{"formula": "substitutional Ge replacing one Si atom at a depth of 5.1 Å beneath the Si-terminated C49-TiSi₂(021) surface", "case": "axes labelled so that a < c < b", "xc": "rev-vdW-DF2", "remark": "the real surface would probably be partly covered by its own adatoms", "Ge height above the topmost atoms of the clean surface [Å]": -5.07, "off-site displacement of Ge [Å]": 0.01, "r(Ge–nearest Si) [Å]": 2.56, "r(Ge–nearest Ti) [Å]": 2.66, "QTAIM charge of Ge [e]": -0.54, "Δr_max (host atoms) [Å]": 0.05}
{"formula": "Ta₂O₅ (amorphous)", "case": "reaction Ta-O + H2S → Ta-SH + H-O of one molecule with one Ta-O bond, attack on the Ta of an TaO6 unit at one 1.84 Å bond chosen for a low saddle point, leaving O shared by 2 Ta with a bridging angle of 141°", "xc": "r²SCAN on r²SCAN+rVV10 geometries", "remark": "not checked against measurements; a learned potential made the glass; other bonds change too; the search is unsure in glasses with a metal", "pre-reactive complex energy relative to the separated reactants (free molecule and empty glass) [eV]": 0.45}
{"formula": "the reactant complex of the gas-phase protolysis Al(CH3)2Cl + CH3C(O)OH → Al(CH3C(O)O)(CH3)Cl + CH4", "case": "singlet", "xc": "PW6B95-D3(BJ)//ωB97X-D3(BJ)", "remark": "not checked against measurements", "H − H(separated reactants) at 298 K [kJ mol⁻¹]": -119.4}
{"formula": "cubic yttrium oxide", "sg": "Ia-3, cubic", "case": "Fe_Y defect, 6-fold O-coordinated Y site, mean distance 2.28 Å, total magnetic moment 4 μB for q = -1 and 3 μB for q = -2, metastable configuration for q = -1", "xc": "r2SCAN", "remark": "such values missed their lab check", "lattice relaxation energy in charge state -1, starting from the relaxed structure of charge state -2 [eV]": 1.21, "Huang–Rhys S of the final charge state -1 after a vertical transition at the geometry of charge state -2": 36, "effective phonon energy at charge -1, -1/-2 configuration coordinate [meV]": 29, "effective phonon energy at charge -2, -1/-2 configuration coordinate [meV]": 31}
{"formula": "amorphous In-Ga oxide (In:Ga = 1:5)", "case": "O atom (bonded to 1 In and 2 Ga; 3.33 Å from the defect) at an O vacancy (charge +2; the missing O was bonded to 1 In and 2 Ga; nearest metals In at 1.9 Å, Ga at 2.0 Å, Ga at 2.6 Å, Ga at 2.7 Å and In at 3.3 Å)", "xc": "LAK on r²SCAN geometries", "remark": "such values missed their lab check; a learned potential made the glass; includes a lasting rearrangement of the glass", "oxygen-17 quadrupolar coupling C_Q [MHz]": 5.58}
{"formula": "polar orthorhombic (Pca21) HfO2 with Al on 6.25% of the cation sites, Gd on 6.25% of the cation sites and compensating vacancies on 3.12% of the O sites", "case": "stress-free, one quasi-random Hf28Al2Gd2O62 cell", "xc": "r2SCAN", "remark": "not checked against measurements; the polar phase is strongly distorted", "lattice constant a [Å]": 5.222, "lattice constant b [Å]": 5.067, "c lattice parameter [Å]": 5.070}
{"formula": "wurtzite gallium nitride", "sg": "P6₃mc, hexagonal", "case": "Feᵢ defect, charge state +3, 5 unpaired electrons, free-carrier scattering neglected, defect concentration 1 × 10²⁰ cm⁻³", "xc": "HSE06 (partly with r²SCAN force constants) + T-matrix and Boltzmann transport", "remark": "the same calculation in r2SCAN missed its lab check on dopants that give free carriers; the defect's scattering is probably a little low; leaves out scattering by the defect's spin or reorientation", "mean defect scattering rate of 1 THz phonons [ns⁻¹]": 0.11, "mean defect scattering rate of 1.5 THz phonons [ns⁻¹]": 0.70, "mean defect scattering rate of 2 THz phonons [ns⁻¹]": 3.3, "mean defect scattering rate of 3 THz phonons [ns⁻¹]": 83, "mean defect scattering rate of 4 THz phonons [ns⁻¹]": 140, "mean defect scattering rate of 6 THz phonons [ns⁻¹]": 130}
{"formula": "O atom adsorbed on Mo(110) at a CH₂CHCHCH₂ precoverage of 1.8 nm⁻²", "case": "surface cell area 1.12 nm²", "xc": "rev-vdW-DF2", "remark": "the layer has a lower arrangement that the search missed", "net QTAIM charge on the adsorbate [e]": -1.09, "work function shift upon adsorption [eV]": 0.02, "maximum harmonic vibrational wavenumber of the adsorbate [cm⁻¹]": 503}
{"formula": "thermal ALD of W on W(110) using WO₂Cl₂ and CH₃CH(CH₃)OH", "case": "doses: 10 Pa for 2 s then 100 Pa for 10 s, with 5 s purges", "xc": "a mean-field microkinetic model on r²SCAN+rVV10//rev-vdW-DF2 (worse than guessing on published processes)", "remark": "this model missed its lab check; saturation is unsure, as dense layers rebuild the surface; no growth of W; that may be false, as this functional puts deposition too far uphill", "net areal density of W atoms added per cycle at 100 °C [atoms/nm²]": 0.00, "net areal density of W atoms added per cycle at 200 °C [atoms/nm²]": 0.00, "net areal density of W atoms added per cycle at 300 °C [atoms/nm²]": 0.00, "net areal density of W atoms added per cycle at 400 °C [atoms/nm²]": 0.00}
{"formula": "amorphous InGaZnO_x (In/Ga/Zn molar ratio 1/3/2)", "case": "O atom (neighbours Ga at 1.93 Å (which has 5 O), In at 2.11 Å (5 O), Ga at 2.15 Å (5 O); 2.47 Å from the defect) at an O vacancy with one H 4.2 Å away (charge 0; as H on metal; the missing O was bonded to 2 In and 1 Ga; the metals nearest to the vacant site are Ga at 1.9 Å, Zn at 1.9 Å, Zn at 2.3 Å, In at 3.1 Å and Ga at 3.8 Å)", "xc": "r2SCAN", "remark": "a learned potential made the glass; this form is never the stable one in HSE06", "s-channel spin population in the atom's projector augmented-wave sphere [electrons]": 0.003, "spin-up minus spin-down p occupancy of the atom's PAW sphere [electrons]": 0.029}
{"formula": "hydrolysis of the Al–N bond in the AlN cluster model Al(OH)₂(H₂O)-NHAl(OH)₂(H₂O) by H2O in aqueous solution", "case": "hydrolysis in pure water, 3 additional explicit water molecules", "xc": "r²SCAN-D4/SMD//B3LYP-D4", "remark": "this method missed its lab check; the metal has fewer neighbors than in many solids, so may react far more easily than its film; the metal may hold too few waters; ωB97M-V's barriers on metals are below measured ones; forms with a further bridge, which can be much lower, were left out", "free energy of activation ΔG_act (25 °C, max. rise from reactants or any prior minimum) [kJ mol⁻¹]": 51.2, "log₁₀(k_TST/s⁻¹) per bond (pure H₂O, 25 °C)": 3.8}
{"formula": "Si(111), with one H on each top Si atom, then modified (H replaced by I: 0.9 per nm²)", "case": "recoil ejection of I from the surface, kick along the outward normal to the I atom, which has 1 I-Si bond to the surface and is outermost, 1.15 nm² cell at 0 K", "xc": "r2SCAN", "I–Si internuclear separation for the bond holding it to the surface before the recoil is applied [Å]": 2.49, "Bader partial charge on the recoil iodine atom before it is kicked [e]": -0.53}